DFT (PBE) gives PtPdSi2 [P21/m] a mean Pt-site bond distance (CN = 10) of 2.686 Å. DFT (PBE) predicts that Pt3PdGe2Si2 [Pm] has a mean Pt-site bond distance (CN = 10) of 2.732 Å. DFT (PBE) predicts that Pt4SiGe3 [Pm] has a mean Pt-site bond distance (CN = 10) of 2.758 Å.